When a vacancy of O next to a vacancy of O in HfZrO4 in Pc (an ordered alloy, in its lowest form at each charge) is calculated with HSE06 (remark: the supercell may bias an open shell's anisotropy; not checked against measurements), the lowest principal value of the force dipole tensor at defect charge q = +1, Fermi level at the top of the valence band (positive when it dilates the crystal) is -8.0 eV, the elastic dipole tensor, middle principal component, q = +1, E_F at VBM, positive if the defect expands the lattice is -4.8 eV and the largest eigenvalue of the defect force-dipole tensor at charge +1, with the Fermi level at the valence band edge (positive when the defect expands the lattice) is 0.3 eV.

When the F_i-F_i complex in 4H-SiC (in its lowest form at each charge) is calculated with r2SCAN (remark: the pair may not be bound; not checked against measurements), the lowest principal value of the force dipole tensor at defect charge q = -2, Fermi level at the top of the valence band (positive when it dilates the crystal) is 21.7 eV, the elastic dipole tensor, middle principal component, q = -2, E_F at VBM, positive if the defect expands the lattice is 22.0 eV and the largest eigenvalue of the defect force-dipole tensor at charge -2, with the Fermi level at the valence band edge (positive when the defect expands the lattice) is 33.4 eV.

When a H_i center in polar orthorhombic HfO2 in Pca2_1 (in its lowest form at each charge) is calculated with HSE06 (remark: not checked against measurements), the lowest principal value of the force dipole tensor at defect charge q = -1, Fermi level at the top of the valence band (positive when it dilates the crystal) is -1.1 eV, the elastic dipole tensor, middle principal component, q = -1, E_F at VBM, positive if the defect expands the lattice is 6.5 eV and the largest eigenvalue of the defect force-dipole tensor at charge -1, with the Fermi level at the valence band edge (positive when the defect expands the lattice) is 8.7 eV.

We ran HSE06 on a Ta_Al center in alpha-Al2O3 in R-3c (in its lowest form at each charge) (remark: the supercell may bias an open shell's anisotropy; not checked against measurements) and found that its lowest eigenvalue of the elastic dipole tensor in charge state 0 (positive for lattice expansion) is 15.9 eV, its P_2 (q = 0), elastic dipole tensor eigenvalue with P_1 ≤ P_2 ≤ P_3 (positive for expansion) is 17.9 eV and its P_1 in the 0 charge state (elastic dipole principal values ordered P_1 ≥ P_2 ≥ P_3, positive for dilatation of the crystal) is 17.9 eV.

We ran HSE06 on the F_O-P_Si complex in low quartz (SiO2) (in its lowest form at each charge) (remark: not checked against measurements) and found that its lowest principal value of the force dipole tensor at defect charge q = -2, Fermi level at the top of the valence band (positive when it dilates the crystal) is -5.3 eV, its elastic dipole tensor, middle principal component, q = -2, E_F at VBM, positive if the defect expands the lattice is -1.1 eV and its largest eigenvalue of the defect force-dipole tensor at charge -2, with the Fermi level at the valence band edge (positive when the defect expands the lattice) is 7.6 eV.

When a Mo_i center in wurtzite GaN (in its lowest form at each charge) is calculated with r2SCAN (remark: not checked against measurements), the lowest principal value of the force dipole tensor at defect charge q = +1, Fermi level at the top of the valence band (positive when it dilates the crystal) is 17.9 eV, the elastic dipole tensor, middle principal component, q = +1, E_F at VBM, positive if the defect expands the lattice is 25.5 eV and the largest eigenvalue of the defect force-dipole tensor at charge +1, with the Fermi level at the valence band edge (positive when the defect expands the lattice) is 25.5 eV.

When Ir on Si's site in diamond cubic Si in Fd-3m (in its lowest form at each charge) is calculated with HSE06, the lowest eigenvalue of the elastic dipole tensor in charge state 0 (positive for lattice expansion) is -4.3 eV, the P_2 (q = 0), elastic dipole tensor eigenvalue with P_1 ≤ P_2 ≤ P_3 (positive for expansion) is -4.3 eV and the P_1 in the 0 charge state (elastic dipole principal values ordered P_1 ≥ P_2 ≥ P_3, positive for dilatation of the crystal) is 3.2 eV.

We ran HSE06 on a S_i center in beta-Ga2O3 (in the lowest form on its migration path) (remark: a rival form or path lies close; not checked against measurements) and found that its lowest principal value of the force dipole tensor at defect charge q = +2, Fermi level at the top of the valence band (positive when it dilates the crystal) is 19.5 eV, its elastic dipole tensor, middle principal component, q = +2, E_F at VBM, positive if the defect expands the lattice is 27.3 eV and its largest eigenvalue of the defect force-dipole tensor at charge +2, with the Fermi level at the valence band edge (positive when the defect expands the lattice) is 28.3 eV.

When the Cl_O-O_i complex in m-ZrO2 (in its lowest form at each charge) is calculated with r2SCAN (remark: not checked against measurements), the lowest principal value of the force dipole tensor at defect charge q = -1, Fermi level at the top of the valence band (positive when it dilates the crystal) is 3.3 eV, the elastic dipole tensor, middle principal component, q = -1, E_F at VBM, positive if the defect expands the lattice is 12.7 eV and the largest eigenvalue of the defect force-dipole tensor at charge -1, with the Fermi level at the valence band edge (positive when the defect expands the lattice) is 19.7 eV.

When a N_O center in cubic Sc2O3 in Ia-3 (in its lowest form at each charge) is calculated with DD-r²SCAN (remark: not checked against measurements), the lowest principal value of the force dipole tensor at defect charge q = -1, Fermi level at the top of the valence band (positive when it dilates the crystal) is 3.1 eV, the elastic dipole tensor, middle principal component, q = -1, E_F at VBM, positive if the defect expands the lattice is 3.4 eV and the largest eigenvalue of the defect force-dipole tensor at charge -1, with the Fermi level at the valence band edge (positive when the defect expands the lattice) is 5.1 eV.

When the v_Y-H_i complex in cubic Y2O3 (in its lowest form at each charge) is calculated with HSE06 (remark: not checked against measurements), the lowest principal value of the force dipole tensor at defect charge q = -2, Fermi level at the top of the valence band (positive when it dilates the crystal) is 2.6 eV, the elastic dipole tensor, middle principal component, q = -2, E_F at VBM, positive if the defect expands the lattice is 8.8 eV and the largest eigenvalue of the defect force-dipole tensor at charge -2, with the Fermi level at the valence band edge (positive when the defect expands the lattice) is 9.2 eV.

When a v_O center in tetragonal GeO2 (in its lowest form at each charge) is calculated with r2SCAN (remark: not checked against measurements), the lowest eigenvalue of the elastic dipole tensor in charge state 0 (positive for lattice expansion) is -4.5 eV, the P_2 (q = 0), elastic dipole tensor eigenvalue with P_1 ≤ P_2 ≤ P_3 (positive for expansion) is 4.4 eV and the P_1 in the 0 charge state (elastic dipole principal values ordered P_1 ≥ P_2 ≥ P_3, positive for dilatation of the crystal) is 5.0 eV.

When a Ga_Al center in w-AlN (in its lowest form at each charge) is calculated with DD-r²SCAN (remark: not checked against measurements), the lowest eigenvalue of the elastic dipole tensor in charge state 0 (positive for lattice expansion) is 2.3 eV, the P_2 (q = 0), elastic dipole tensor eigenvalue with P_1 ≤ P_2 ≤ P_3 (positive for expansion) is 2.3 eV and the P_1 in the 0 charge state (elastic dipole principal values ordered P_1 ≥ P_2 ≥ P_3, positive for dilatation of the crystal) is 3.1 eV.

We ran DD-r²SCAN on the B_Mg-H_i complex in periclase (MgO) (in its lowest form at each charge) (remark: not checked against measurements) and found that its lowest principal value of the force dipole tensor at defect charge q = +2, Fermi level at the top of the valence band (positive when it dilates the crystal) is 1.6 eV, its elastic dipole tensor, middle principal component, q = +2, E_F at VBM, positive if the defect expands the lattice is 5.8 eV and its largest eigenvalue of the defect force-dipole tensor at charge +2, with the Fermi level at the valence band edge (positive when the defect expands the lattice) is 14.3 eV.

When interstitial O in C in Fd-3m (in its lowest form at each charge) is calculated with DD-r²SCAN, the lowest eigenvalue of the elastic dipole tensor in charge state 0 (positive for lattice expansion) is 7.2 eV, the P_2 (q = 0), elastic dipole tensor eigenvalue with P_1 ≤ P_2 ≤ P_3 (positive for expansion) is 10.3 eV and the P_1 in the 0 charge state (elastic dipole principal values ordered P_1 ≥ P_2 ≥ P_3, positive for dilatation of the crystal) is 68.5 eV.

When a Cr_Si center in β-Si3N4 (in its lowest form at each charge) is calculated with r2SCAN (remark: the supercell may bias an open shell's anisotropy; not checked against measurements), the lowest principal value of the force dipole tensor at defect charge q = -2, Fermi level at the top of the valence band (positive when it dilates the crystal) is 12.7 eV, the elastic dipole tensor, middle principal component, q = -2, E_F at VBM, positive if the defect expands the lattice is 20.7 eV and the largest eigenvalue of the defect force-dipole tensor at charge -2, with the Fermi level at the valence band edge (positive when the defect expands the lattice) is 20.8 eV.

When a Rh_Si center in zinc blende SiGe in F-43m (an ordered alloy, in its lowest form at each charge) is calculated with DD-r²SCAN (remark: the same atoms are lower as another defect; the spin is unsure; not checked against measurements), the lowest principal value of the force dipole tensor at defect charge q = -1, Fermi level at the top of the valence band (positive when it dilates the crystal) is -7.4 eV, the elastic dipole tensor, middle principal component, q = -1, E_F at VBM, positive if the defect expands the lattice is -6.0 eV and the largest eigenvalue of the defect force-dipole tensor at charge -1, with the Fermi level at the valence band edge (positive when the defect expands the lattice) is 10.0 eV.

When the O_i-O_i complex in hexagonal La2O3 (in its lowest form at each charge) is calculated with DD-r²SCAN (remark: not checked against measurements), the lowest principal value of the force dipole tensor at defect charge q = -2, Fermi level at the top of the valence band (positive when it dilates the crystal) is 12.6 eV, the elastic dipole tensor, middle principal component, q = -2, E_F at VBM, positive if the defect expands the lattice is 21.5 eV and the largest eigenvalue of the defect force-dipole tensor at charge -2, with the Fermi level at the valence band edge (positive when the defect expands the lattice) is 25.0 eV.

We ran DD-r²SCAN on Hf on In's site next to Li on Zn's site in InGaZnO4 in P2/m (with its cations ordered, in its lowest form at each charge) (remark: the supercell may bias an open shell's anisotropy; not checked against measurements) and found that its lowest principal value of the force dipole tensor at defect charge q = +1, Fermi level at the top of the valence band (positive when it dilates the crystal) is -2.6 eV, its elastic dipole tensor, middle principal component, q = +1, E_F at VBM, positive if the defect expands the lattice is -0.5 eV and its largest eigenvalue of the defect force-dipole tensor at charge +1, with the Fermi level at the valence band edge (positive when the defect expands the lattice) is 0.4 eV.

When the Cu_Ru-v_Ru complex in hexagonal close-packed Ru (in the lowest form on its migration path) is calculated with RPBE (remark: the same calculation in PBEsol missed its lab check), the lowest eigenvalue of the elastic dipole tensor (positive for lattice expansion) is -10.3 eV, the P_2, elastic dipole tensor eigenvalue with P_1 ≤ P_2 ≤ P_3 (positive for expansion) is -8.4 eV and the largest principal value of the elastic dipole tensor (positive for lattice expansion) is -7.1 eV.

When interstitial O in BN in F-43m (in the lowest form on its migration path) is calculated with HSE06 (remark: not checked against measurements), the lowest eigenvalue of the elastic dipole tensor in charge state 0 (positive for lattice expansion) is 15.5 eV, the P_2 (q = 0), elastic dipole tensor eigenvalue with P_1 ≤ P_2 ≤ P_3 (positive for expansion) is 15.5 eV and the P_1 in the 0 charge state (elastic dipole principal values ordered P_1 ≥ P_2 ≥ P_3, positive for dilatation of the crystal) is 44.7 eV.

When an O_i center in B3 AlAs (in the lowest form on its migration path) is calculated with PBEsol (remark: a rival form or path lies close; not checked against measurements), the lowest eigenvalue of the elastic dipole tensor in charge state 0 (positive for lattice expansion) is 2.2 eV, the P_2 (q = 0), elastic dipole tensor eigenvalue with P_1 ≤ P_2 ≤ P_3 (positive for expansion) is 2.6 eV and the P_1 in the 0 charge state (elastic dipole principal values ordered P_1 ≥ P_2 ≥ P_3, positive for dilatation of the crystal) is 11.4 eV.

We ran DD-r²SCAN on B on Ge's site next to interstitial F in diamond-cubic Ge in Fd-3m (in its lowest form at each charge) (remark: the pair may not be bound) and found that its lowest principal value of the force dipole tensor at defect charge q = -2, Fermi level at the top of the valence band (positive when it dilates the crystal) is -6.6 eV, its elastic dipole tensor, middle principal component, q = -2, E_F at VBM, positive if the defect expands the lattice is -6.2 eV and its largest eigenvalue of the defect force-dipole tensor at charge -2, with the Fermi level at the valence band edge (positive when the defect expands the lattice) is -5.6 eV.

We ran HSE06 on a F_i center in ZrSiO4 in I4_1/amd (in the lowest form on its migration path) (remark: a rival form or path lies close; not checked against measurements) and found that its lowest principal value of the force dipole tensor at defect charge q = -1, Fermi level at the top of the valence band (positive when it dilates the crystal) is 1.9 eV, its elastic dipole tensor, middle principal component, q = -1, E_F at VBM, positive if the defect expands the lattice is 6.3 eV and its largest eigenvalue of the defect force-dipole tensor at charge -1, with the Fermi level at the valence band edge (positive when the defect expands the lattice) is 6.9 eV.